Formula; Symmetry; Method; Result
TiTa(PO₄)₃; No. 161; r2SCAN; "average phonon frequency of the Ti atoms 331 cm^-1; average phonon frequency of the Ta atoms 189 cm^-1; average phonon frequency of the P atoms 653 cm^-1; average phonon frequency of the O atoms 512 cm^-1"
CuZn₂GaTe₄; No. 121; r2SCAN+rVV10; "average phonon frequency of the Cu atoms 128 cm^-1; average phonon frequency of the Zn atoms 141 cm^-1; average phonon frequency of the Ga atoms 164 cm^-1; average phonon frequency of the Te atoms 119 cm^-1"
Th2S3-type Ti₂O₃; -; r2SCAN+U; "average phonon frequency of the Ti atoms 291 cm^-1; average phonon frequency of the O atoms 467 cm^-1"
Bi₃In₅S₁₂; No. 12; r2SCAN; "average phonon frequency of the Bi atoms 71 cm^-1; average phonon frequency of the In atoms 113 cm^-1; average phonon frequency of the S atoms 225 cm^-1"
Y3In3TiS8; R-3m; r2SCAN+rVV10; "average phonon frequency of the Y atoms 148 cm^-1; average phonon frequency of the In atoms 54 cm^-1; average phonon frequency of the Ti atoms 191 cm^-1; average phonon frequency of the S atoms 217 cm^-1"
Li₃(TeO₃)(OH); No. 11; r2SCAN+rVV10; "average phonon frequency of the Li atoms 432 cm^-1; average phonon frequency of the H atoms 1595 cm^-1; average phonon frequency of the Te atoms 179 cm^-1; average phonon frequency of the O atoms 404 cm^-1"
CaMn(SeO₄)₂; No. 119; r2SCAN+U; "average phonon frequency of the Ca atoms 236 cm^-1; average phonon frequency of the Mn atoms 134 cm^-1; average phonon frequency of the Se atoms 340 cm^-1; average phonon frequency of the O atoms 440 cm^-1"
BiAlCl₆; No. 14; r2SCAN+rVV10; "average phonon frequency of the Bi atoms 79 cm^-1; average phonon frequency of the Al atoms 362 cm^-1; average phonon frequency of the Cl atoms 168 cm^-1"
TaCr2; Fd-3m; r2SCAN; "average phonon frequency of the Ta atoms 131 cm^-1; average phonon frequency of the Cr atoms 251 cm^-1"
CrSnSe₃; No. 11; r2SCAN+rVV10; "average phonon frequency of the Cr atoms 212 cm^-1; average phonon frequency of the Sn atoms 113 cm^-1; average phonon frequency of the Se atoms 139 cm^-1"
orthorhombic NdFeO₃; -; r2SCAN+U; "average phonon frequency of the Nd atoms 135 cm^-1; average phonon frequency of the Fe atoms 258 cm^-1; average phonon frequency of the O atoms 401 cm^-1"
chalcopyrite AgInS₂; -; r2SCAN; "average phonon frequency of the Ag atoms 66 cm^-1; average phonon frequency of the In atoms 123 cm^-1; average phonon frequency of the S atoms 247 cm^-1"
NaNiH3; Pm-3m; r2SCAN; "first moment of the normalized phonon density of states 697 cm^-1; θD (from mean phonon frequency) 1337 K; width of the widest forbidden frequency range between phonon bands 349 cm^-1; vibrational energy at 0 K 129.6 meV/atom; constant-volume specific heat (Cv, 298 K) 0.730 J g⁻¹ K⁻¹"
InSiP₃; No. 62; r2SCAN; "first moment of the normalized phonon density of states 266 cm^-1; θD (from mean phonon frequency) 511 K; width of the widest forbidden frequency range between phonon bands 55 cm^-1; vibrational energy at 0 K 49.5 meV/atom; constant-volume specific heat (Cv, 298 K) 0.450 J g⁻¹ K⁻¹"
TiS; No. 194; r2SCAN; "average phonon frequency of the Ti atoms 217 cm^-1; average phonon frequency of the S atoms 302 cm^-1"
defect chalcopyrite CdAl₂Te₄; -; r2SCAN+rVV10; "average phonon frequency of the Cd atoms 95 cm^-1; average phonon frequency of the Al atoms 280 cm^-1; average phonon frequency of the Te atoms 103 cm^-1"
CuAsSe; No. 60; r2SCAN; "first moment of the normalized phonon density of states 152 cm^-1; θD (from mean phonon frequency) 292 K; width of the widest forbidden frequency range between phonon bands 0 cm^-1; vibrational energy at 0 K 28.4 meV/atom; constant-volume specific heat (Cv, 298 K) 0.326 J g⁻¹ K⁻¹"
B2 YbRh; -; r2SCAN; "average phonon frequency of the Yb atoms 101 cm^-1; average phonon frequency of the Rh atoms 115 cm^-1"
In₃AsSe₃; No. 31; r2SCAN+rVV10; "average phonon frequency of the In atoms 122 cm^-1; average phonon frequency of the As atoms 179 cm^-1; average phonon frequency of the Se atoms 136 cm^-1"
Rb₂SeCl₆; No. 225; r2SCAN+rVV10; "average phonon frequency of the Rb atoms 64 cm^-1; average phonon frequency of the Se atoms 189 cm^-1; average phonon frequency of the Cl atoms 150 cm^-1"
SrCuInSe₃; No. 11; r2SCAN+rVV10; "average phonon frequency of the Sr atoms 106 cm^-1; average phonon frequency of the Cu atoms 123 cm^-1; average phonon frequency of the In atoms 110 cm^-1; average phonon frequency of the Se atoms 134 cm^-1"
NbPt; Pmma; r2SCAN; "average phonon frequency of the Nb atoms 173 cm^-1; average phonon frequency of the Pt atoms 122 cm^-1"
BaY₂O₄; No. 227; r2SCAN; "average phonon frequency of the Ba atoms 111 cm^-1; average phonon frequency of the Y atoms 187 cm^-1; average phonon frequency of the O atoms 367 cm^-1"
ordered GeTe₀.₅Se₀.₅; No. 6; r2SCAN+rVV10; "average phonon frequency of the Ge atoms 117 cm^-1; average phonon frequency of the Te atoms 98 cm^-1; average phonon frequency of the Se atoms 117 cm^-1"